First-principles data

## CdPb3SeTe3 (space group #8), +1% isotropic strain within the (001) plane
r2SCAN results
distance from Cd to its farthest first-shell neighbor: 3.755 angstrom
ε⊥ (normal to the (001) plane): -0.938 %

## C2H18CdN2O12S2 (space group #2), under 0.5 GPa
rVV10 results
distance from Cd to its farthest first-shell neighbor: 2.313 angstrom
relative volume variation: -1.193 %